a (001)-oriented MgRh₂Pb surface (Pmma) (sites: 2) was studied in RPA, on RPBE's structures, where its ΔE_ads of CO at the RPA level equals -1.28 eV. The (001) surface of PaPd6Bi (P4/mmm) (sites: 2) was studied in RPA, on RPBE's structures, where its ΔE_ads of CO at the RPA level equals -0.64 eV. Within RPA, on RPBE's structures, a (001)-oriented Pt₄Bi₃Sb₅ surface (P1̄) is found to have a ΔE_ads of CO at the RPA level of -0.56 eV. a (111̄)-oriented Ti₃WAl₂Si₆ surface (Cm) (sites: 2) was studied in RPA, on RPBE's structures, where its ΔE_ads of CO at the RPA level equals -1.24 eV. The (100) surface of Zr2Ta4C5 (C2/m) (sites: 2) was studied in RPA, on RPBE's structures, where its ΔE_ads of CO at the RPA level equals -3.99 eV. Within the study of adsorption in the RPA (on RPBE's orbitals and r2SCAN+rVV10's structures), the (001) surface of ReBr4 (C2/m) (sites: 1) is found to have a ΔE_ads of CO at the RPA level of -0.08 eV. Within RPA, on RPBE's structures, a (001)-oriented HfPt₅In₂ surface (I4/mmm) (sites: 2) is found to have a ΔE_ads of CO at the RPA level of -0.04 eV. Within RPA, on RPBE's structures, a (010)-oriented AgCuSiS₃ surface (Cc) (sites: 1) is found to have a ΔE_ads of CO at the RPA level of -0.36 eV. Within RPA, on RPBE's structures, a (111) slab of nickel digermanide (NiGe₂) (Fm3̄m) (sites: 2) is found to have a ΔE_ads of CO at the RPA level of -0.26 eV. Within RPA, on RPBE's structures, a (101̄0)-oriented IrPdSn₂ surface (P3̄m1) (sites: 2) is found to have a ΔE_ads of CO at the RPA level of -1.22 eV. a (101)-oriented Nb₃Ir₅ surface (I4/mmm) (sites: 2) was studied in RPA, on RPBE's structures, where its ΔE_ads of CO at the RPA level equals -1.72 eV. The (0001) surface of Ni3InSbS2 (R-3m) (sites: 2) was studied in RPA, on RPBE's structures, where its ΔE_ads of CO at the RPA level equals -0.20 eV. a (001)-oriented Ru₃PdAl₄ surface (Pmmm) was studied in RPA, on RPBE's structures, where its ΔE_ads of CO at the RPA level equals -1.86 eV. The (100) surface of PdRuTe4 (P21/c) (sites: 2) was studied in RPA, on RPBE's structures, where its ΔE_ads of CO at the RPA level equals -1.45 eV. a (101̄0)-oriented Nb₅Ge₃C surface (P6₃/mcm) (sites: 2) was studied in RPA, on RPBE's structures, where its ΔE_ads of CO at the RPA level equals -1.60 eV. a (010)-oriented Mg₄NbRh₄Zn surface (Cmmm) (sites: 2) was studied in RPA, on RPBE's structures, where its ΔE_ads of CO at the RPA level equals -0.18 eV. a (0001)-oriented Mg₂RhSi surface (P6₃/mmc) (sites: 2) was studied in RPA, on RPBE's structures, where its ΔE_ads of CO at the RPA level equals -0.30 eV. Within RPA, on RPBE's structures, a (100)-oriented Sc₂HfTaN₄ surface (P4/mmm) (sites: 2) is found to have a ΔE_ads of CO at the RPA level of -1.25 eV. Within the study of adsorption in the RPA (on RPBE's orbitals and r2SCAN+rVV10's structures), a (001)-oriented ordered GeSe₀.₇₅S₀.₂₅ surface (P1̄) (sites: 1) is found to have a ΔE_ads of CO at the RPA level of -0.04 eV. Within RPA, on RPBE's structures, a (111)-oriented NiZnSb surface (F4̄3m) (sites: 2) is found to have a ΔE_ads of CO at the RPA level of -1.26 eV. Within RPA, on RPBE's structures, a (010)-oriented RuIrTe₄ surface (P2₁/c) (sites: 2) is found to have a ΔE_ads of CO at the RPA level of -1.73 eV. a (001)-oriented Ca₂Pd₅Ga₄ surface (Fmmm) was studied in RPA, on RPBE's structures, where its ΔE_ads of CO at the RPA level equals -0.64 eV. a (001)-oriented Ni₂Pd₄Cu₃In₃ surface (I4/mmm) was studied in RPA, on RPBE's structures, where its ΔE_ads of CO at the RPA level equals -1.01 eV. Within RPA, on RPBE's structures, the (111) surface of NiPdCuIn (Pmmm) (sites: 2) is found to have a ΔE_ads of CO at the RPA level of -1.31 eV. Within the study of adsorption in the RPA (on RPBE's orbitals and r2SCAN's structures), the (112) surface of MgZnSe2 (P-4m2) (sites: 1) is found to have a ΔE_ads of CO at the RPA level of -0.38 eV. A (101) slab of dinickel boride (Ni₂B) (I4/mcm) was studied in RPA, on RPBE's structures, where its ΔE_ads of CO at the RPA level equals -1.31 eV. Within RPA, on RPBE's structures, a (101̄1)-oriented KAg₃Au₂ surface (P6/mmm) (sites: 2) (remark: relaxed again to a volume 9% larger than its try's) is found to have a ΔE_ads of CO at the RPA level of -0.07 eV. a (001)-oriented Ca₆Au₅ surface (Immm) was studied in RPA, on RPBE's structures (remark: relaxed again to a volume 8% larger than its try's), where its ΔE_ads of CO at the RPA level equals -0.58 eV. a (001)-oriented TiRh₃Al₂ surface (Cmme) (sites: 2) was studied in RPA, on RPBE's structures, where its ΔE_ads of CO at the RPA level equals -0.92 eV. a (010)-oriented CuNiVO₄ surface (Cmcm) (sites: 1) was studied in the study of adsorption in the RPA (on RPBE's orbitals and r2SCAN+rVV10's structures), where its ΔE_ads of CO at the RPA level equals -0.62 eV. a (0001)-oriented Ni₃GeSi₅ surface (P3̄m1) was studied in RPA, on RPBE's structures, where its ΔE_ads of CO at the RPA level equals 0.15 eV. a (0001)-oriented Ta₃In₂C₂ surface (P3̄m1) (sites: 2) was studied in RPA, on RPBE's structures, where its ΔE_ads of CO at the RPA level equals -0.05 eV.